DFT results

According to rMS-RPBEl, trigonal Ga3Al3P4As2 (#156) has a volume of 21.6 Å³/atom.